Computed values

compound, space group, system, method, V/N [Å³/atom]
Sn3ZrSe8, P-3m1, "(0001) biaxial strain, ε = -0.75%", DFT (LDA), 24.3